First-principles data

We ran hybrid DFT (HSE06) on the Al vacancy (V_Al) in alpha-aluminum(III) oxide (charge 0, spin 3/2, about C3 symmetry, nucleus: Al with 6 O at 1.86 to 1.97 Å, 3.0 Å from the atom with the most spin, mean of 3 alike) (remark: the ground state is unsure; the isotropic part lacks core polarization) and found that its principal ²⁷Al hyperfine value (smallest in size) is -0.49 MHz, its principal ²⁷Al hyperfine value (middle in size) is -1.29 MHz and its principal ²⁷Al hyperfine value (largest in size) is -1.42 MHz.

We ran PBEsol on HSE06 geometries on Ag on Si's site next to interstitial H in diamond cubic Si (Fd-3m) (charge -1, spin 1/2, about Cs symmetry, nucleus: Ag with 1 H at 1.76 Å and 4 Si at 2.36 to 2.79 Å, part of the defect, 2.45 Å from the atom with the most spin) (remark: not fully relaxed) and found that its net spin on the atom (in its Voronoi cell) is 0.134 electrons.

We ran DFT (r2SCAN) on the P–C complex (P_Si–Cᵢ) in 4H-carborundum (4H polytype, charge +1, Cs symmetry, local vibrational mode: the highest of 4, mainly a stretch of C-C) (remark: the ground state's spin is unsure) and found that its share of the mode's kinetic energy (on a C 1.36 Å from the defect's C) is 0.53, its share of the mode's kinetic energy (on the defect's C) is 0.46 and its angle of the motion from the c axis (for the defect's C) is 51 degrees.

We ran r2SCAN+rVV10 on the reaction Si* + F* + SiH4(g) → SiH* + SiH3F(g) at a top Si atom (originally bonded to 3 N and 1 F) on β-Si₃N₄(0001) surface terminated with 6.0 F and 6.0 NH per nm² (1.50 nm² supercell) (remark: not checked against measurements) and found that its reaction energy of the ligand's uptake is 0.43 eV.

When tetragonal (P42/nmc) ZrO₂:Ga with Ga at a cation-site fraction of 6.25% and compensating V_O at an O-site fraction of 1.56% (epitaxial constraint: polar phase (001), biaxial strain -2%, orientation of lowest energy for this phase, 1 SQS, Zr₃₀Ga₂O₆₃) is calculated with r2SCAN+rVV10, the effective coordination number of Ga is 4.1, the mean bond length of Ga is 1.887 Å, the effective coordination number of Zr is 6.7, the mean bond length of Zr is 2.142 Å, the effective coordination number of O is 3.3 and the mean bond length of O is 2.124 Å.

We ran PBEsol at r2SCAN's lattice on the As–C complex (As_C–Cᵢ) in diamond (carbon) (q = 0, point group Cs) (remark: the defect's name may not fit its relaxed structure; the defect has a further local mode, which wasn't calculated) and found that its bond length C-C (the shortest at the defect) is 1.332 Å.

We ran RPBE-D3//r2SCAN+rVV10 on H₂O/hydroxylated bixbyite In₂O₃(111), bridging OH density 3.4 nm⁻² (molecularly adsorbed at 0.56 per nm²) (remark: not checked against measurements) and found that its adsorption energy (negative if bound) is -0.84 eV.

When O on N's site in a stack of monoclinic ZrO2(010) between TiN(001) electrodes with 5.5 more O per nm² (N = 9.2×10¹³ cm⁻², inside the electrode at 4.3 Å from interface 1, first shell of 6 Ti) is calculated with DFT (PBEsol) (remark: one site in one model; not checked against measurements), the formation energy at the electrode's Fermi level (against O2 molecules and N2 molecules) is -1.54 eV.

We ran RPBE on rescaled rev-vdW-DF2 geometries on C substituting for one Si atom at a depth of 0.6 Å in Si-terminated C54 TiSi₂(111) (lattice constants ordered a < b < c) (remark: the same calculation in rev-vdW-DF2 missed its lab check on pure metals; the clean surface is partly reconstructed; a host atom moved far off its site) and found that its substitution energy (C taken from gaseous CH4 minus 2 H2, Si returned to solid Si) is 2.65 eV and its segregation energy (from the like site 4.4 Å deep, negative if this site is favored) is -1.55 eV.

We ran PBEsol ΔSCF on r2SCAN+rVV10 geometries on a surface Al atom (bonded to 3 N, and to Cl of the adsorbate; level with the adsorbate-free surface's top heavy atom; one of 2 alike) beside intact adsorbed AlCl3 on bare (101̄0) face of AlN (adsorbate coverage of 1.08 per nm²) (remark: its lab check passed, but had no case like this; at best metastable, as a reacted form is lower) and found that its core-level Al 2p3/2 binding-energy shift (relative to the substrate's own line) is 0.47 eV.

When a slab model of the cubic HfO₂ (111) surface (Fm-3m, free-standing, 5 cation layers) (no adsorbates, symmetry imposed) is calculated with r2SCAN on r2SCAN+rVV10 geometries (remark: not checked against measurements; keeps its phase only while its symmetry is held), the surface energy (mean of both faces) is 1.09 J/m², the energy relative to the bulk monoclinic (P21/c) phase is 532.2 meV per cation and the magnitude of the difference between its faces' vacuum levels is 0.00 eV.

When a surface Rh atom (bonded to 9 Rh, and to F of the adsorbate; level with the adsorbate-free surface's top heavy atom; one of 3 alike) beside adsorbed atomic F on clean (111) surface of rhodium (adsorbate coverage of 1.01 per nm²) is calculated with r2SCAN+rVV10, the shortest bond length Rh-Rh is 2.60 Å, the longest bond length Rh-Rh is 2.74 Å and the bond length Rh-F (to the adsorbate) is 2.21 Å.

We ran CCSD(T)//ωB97X-D3(BJ) on dissociative attachment of a free electron to an isolated NO molecule producing N and O⁻ (remark: not checked against measurements) and found that its thermochemical threshold energy at 0 K is 4.96 eV.

We ran r2SCAN on r2SCAN+rVV10 geometries on reacted CO2 (turned into CHO3 (with OH from the slab, on In and Zn)) on OH-terminated amorphous InGaZnO₄ (6.9 OH nm⁻²) (adsorbate coverage of 0.86 per nm²) (remark: one small patch, and a learned potential made the glass; the surface is metastable, as it has a lower form; other products may be lower) and found that its shift of the vacuum level by the adsorbate (relative to the adsorbate-free surface) is 0.29 eV.

When the reaction AlMe2(OiPr) → AlMe(OiPr)* + Me* (AlMe2(OiPr) = isopropoxodimethylaluminium) at a full inhibitor layer of aniline (bound by aniline → C6H6N* + ½ H2; 1.9 per nm²) on bare ruthenium(0001) (surface cell area 1.57 nm²) is calculated with r2SCAN+rVV10 (remark: not checked against measurements), the transition-state energy (relative to the separated reactants) is -1.46 eV, the activation barrier (from the adsorbed state) is 0.59 eV and the reaction energy (from the separated reactants to the adsorbed products) is -1.61 eV.

When the reaction CH3C(CH2)OH* → CH3C(CH)OH* + H* on Ni(111) is calculated with rev-vdW-DF2 (remark: not checked against measurements), the reaction energy (each species adsorbed separately) is -0.17 eV.

When gaseous Ti(NEtMe)2 (name: bis(ethylmethylamido)titanium) is calculated with ωB97M-V//ωB97X-D3(BJ), the ground-state spin multiplicity is 3.

When the gas-phase dissociative ionization e⁻ + Fe(chd)(CO)2 → Fe(chd)(CO) + CO⁺ + 2 e⁻ (chd: 1,3-cyclohexadiene) is calculated with B2GP-PLYP-D3(BJ)//ωB97X-D3(BJ) (remark: not checked against measurements; the double hybrid and the other functionals disagree; a ground state's spin is unsure), the thermochemical threshold energy at 0 K is 16.29 eV.

When BH₃(AsH₃)⁻(g, loosely bound complex) → BH₂(AsH₃)(g) + H⁻(g) is calculated with ωB97M-V//ωB97X-D3(BJ) (remark: not checked against measurements), the dissociation energy at 0 K is 3.78 eV.

When wurtzite-type GaN with lithium substituted on 12.5% and titanium on 25% of the cation sites (fully relaxed, single Ga₃₀Ti₁₂Li₆N₄₈ SQS) is calculated with hybrid DFT (HSE06) (remark: this method missed its lab check), the calculated band gap (counting any defect levels) is 2.41 eV.

When vanadium-doped monoclinic ZrO₂, S.G. P21/c, cation-site fractions 12.5% V and 3.12% compensating vacancies (fully relaxed, single Zr₂₇V₄O₆₄ SQS) is calculated with DFT (r2SCAN) (remark: not checked against measurements), the mean optical permittivity is 5.05.

When the etch step (*Ge)2(*GeH)GeH + H2O(g) + H2O(g) → (*Ge)(*GeH)GeH(OH) + *GeH + H2O(g) (H2O breaking the Ge-Ge back bond, with a second H2O as the proton's relay) on H-Ge(100) surface (2×1, 1 H on each dimer atom) (cell area 1.28 nm²) is calculated with HSE06-D3(BJ)//r2SCAN+rVV10 (remark: its k-points omit Γ, so the gap may be too wide), the calculated gap of the thin slab with its surface states (before the step) is 1.75 eV, the highest occupied level of the slab (before the step, relative to vacuum) is -5.11 eV, the lowest unoccupied level of the slab (before the step, relative to vacuum) is -3.36 eV, the calculated gap of the thin slab with its surface states (at the transition state) is 1.62 eV, the calculated gap of the thin slab with its surface states (after the step, with any gaseous product gone) is 1.78 eV and the highest occupied level of the slab (after the step, with any gaseous product gone, relative to vacuum) is -5.44 eV.

We ran DFT (LDA) on wurtzite-type AlN with magnesium substituted on 4.17% and silicon on 4.17% of the cation sites (zero stress, single Al₄₄Mg₂Si₂N₄₈ SQS, monodomain state) (remark: not checked against measurements) and found that its piezoelectric constant e33 is 1.63 C/m², its piezoelectric constant e31 is -0.66 C/m², its piezoelectric constant e15 is -0.36 C/m² and its piezoelectric constant e31,f of a clamped film is -1.16 C/m².

When an O atom (neighbours Ga at 1.82 Å (which has 4 O), Ga at 1.85 Å (4 O), In at 2.07 Å (5 O); 2.33 Å from the defect) at an O vacancy (charge +2; the missing O was bonded to 2 In, 1 Ga and 1 Zn; nearest metals Ga at 2.0 Å, In at 2.1 Å, In at 2.5 Å, Zn at 2.6 Å and Zn at 3.2 Å) in a-In–Ga–Zn–O with cation ratio In:Ga:Zn = 4:2:3 (broadening of 1 eV, energy axis shifted so the ZnO peak matches experiment) is calculated with r2SCAN with a full core hole (remark: not checked against measurements; a learned potential made the glass), the peak cross-section of the O K-edge absorption (the only peak) is 0.94 Mb.

When W substituting for Hf at the 180° domain wall on (010) in ferroelectric orthorhombic (Pca2_1) HfO₂ (defect at (0, 0, 0) of the nonpolar prototype cell, charge state +2, one per 53 Å² of a wall that preserves the tetragonal pattern and polar-layer registry) is calculated with LDA on r2SCAN+rVV10 geometries (remark: not checked against measurements; uncorrected for its images' field, which can attract the wall), the binding energy to the wall (positive if they attract) is 0.525 eV and the size of its energy difference between the two domains is 0.002 eV.

When splitting of chemisorbed SiH₃F into adsorbed SiH₂F and a hydrogen adatom on Si-terminated Mo₅Si₃(110) is calculated with rev-vdW-DF2 (remark: not checked against measurements), the reaction energy (each species adsorbed separately) is -0.70 eV.

We ran r2SCAN with semicore states on an O atom (bonded to 1 In and 2 Zn at 1.91 to 2.10 Å) in a-In–Ga–Zn–O with cation ratio In:Ga:Zn = 3:1:1 (sample 3, generated by quenching, no defect introduced) (remark: such values missed their lab check; a learned potential made the glass) and found that its quadrupole coupling C_Q of ¹⁷O is 4.94 MHz.

We ran transition-state theory on rev-vdW-DF2//r2SCAN+rVV10 on the reaction Mo(cht)(CO)3 → Mo(cht)(CO)2* + CO* (Mo(cht)(CO)3 = tricarbonyl(cycloheptatriene)molybdenum) on bare TiN(100) (1.16 nm² cell, gas at 10 Pa) (remark: this method missed its lab check on sticking probabilities) and found that its log10 of the reverse rate constant in s⁻¹ (250 °C) is -2.8.

When an O atom (bonded to 3 Ga at 1.82 to 1.98 Å) in amorphous-phase Ga₂O₃ (sample 3, generated by quenching, no defect introduced) is calculated with DFT (r2SCAN) (remark: such values missed their lab check; a learned potential made the glass), the quadrupole coupling C_Q of ¹⁷O is 5.10 MHz and the field-gradient asymmetry η is 0.82.

We ran ωB97M-V//PBE0-D3(BJ) on the gas-phase reaction Sr(C5Me5)2 + NH3 → Sr(C5Me5)(NH2) + C5Me5H (remark: not checked against measurements; the saddle lies below the separated products; the barrier from the reactants' complex may be much higher) and found that its activation enthalpy at 298 K (one step, from separated reactants) is 63.3 kJ/mol, its Gibbs energy of activation at 298 K and 1 bar (one step, from separated reactants) is 109 kJ/mol, its Gibbs energy of activation at 500 K and 1 bar (one step, from separated reactants) is 140 kJ/mol and its Gibbs energy of activation at 700 K and 1 bar (one step, from separated reactants) is 170 kJ/mol.

We ran LAK + Boltzmann transport on 0.25 ML Ir/fcc Ir(111) with random lattice-site occupation (average of 2 samples, 102 Å² surface supercell) (remark: the same calculation in r2SCAN missed its lab check) and found that its diffuseness 1 - p of electron scattering (share of drift momentum lost, 0 if specular) is 0.837 and its added resistivity times thickness per surface of a thick film is 4.95 μΩ cm nm.

We ran LAK on r2SCAN geometries on an O atom (bonded to 3 Ga and 1 Zn; 2.53 Å from the defect) at an O vacancy holding one H (charge +1; as H on metal; the missing O was bonded to 3 Ga; nearest metals Ga at 1.8 Å, Ga at 2.2 Å, Ga at 2.4 Å, Ga at 3.3 Å and Ga at 3.5 Å) in amorphous gallium zinc oxide with an atomic Ga:Zn ratio of 5:1 (remark: such values missed their lab check; a learned potential made the glass) and found that its quadrupole coupling C_Q of ¹⁷O is 4.08 MHz.